formula & symmetry & system & theory & remark & result \\
\hline
MnP-type PdGe & Pnma & - & PET-OMAD-S (machine-learned potential) & - & formation energy -0.52 eV per atom \\
NaLiTe$_{2}$ & #156 & - & GGA-PBEsol & - & lattice constant a 4.757 Å; lattice constant c 11.40 Å; density 4.238 g/cm³; mean distance to the nearest neighbour 2.953 Å; mean distance from Te to its 7 nearest neighbours 3.060 Å \\
WS$_{2}$ & - & two-dimensional structure & GGA-PBE & - & electron affinity 3.60 eV \\
NaAuO & #67 & - & GGA-PBEsol & - & bulk modulus 48 GPa \\
SnBiSbTe$_{4}$ & - & two-dimensional structure, two monolayers in the same orientation, tellurium above bismuth & rev-vdW-DF2 & doubtful & ionization energy 5.08 eV \\
HfSe2 & - & sheet, two layers, parallel, Se over Se & LDA (VWN) & - & calculated smallest direct gap 1.299 eV \\
CsKSn$_{2}$I$_{6}$ & #123 & superlattice with a 2 + 2 repeat & revPBE+D3(BJ) & - & calculated band gap 0.52 eV \\
TiNbCrN3 & P-3m1 & - & GGA-PBEsol & - & magnetic moment 0.37 μB per atom \\
Ta$_{4}$MoWCo$_{2}$ & #129 & superlattice with a 2 + 2 repeat & EAM (force field) & - & shear modulus (Hill average) 51.74 GPa; Young's modulus (Hill average) 140.8 GPa \\
TiWCo$_{4}$Al$_{2}$ & #123 & superlattice with a 1 + 1 repeat & PET-OMat-S (machine-learned potential) & - & elastic constant C44 104.0 GPa; Poisson's ratio (Hill average) 0.299; longitudinal speed of sound in a polycrystal 5.945 km/s; transverse speed of sound in a polycrystal 3.182 km/s; elastic Debye temperature 453.7 K \\
WSeTe & - & two-dimensional structure, bilayer, 180° twist, Te above a hollow site & PBE+D3(BJ) & doubtful & electron affinity 4.34 eV \\
ZnCdSeTe & #25 & superlattice with a 1 + 1 repeat & AM05 & - & volume 28.3 Å³ per atom \\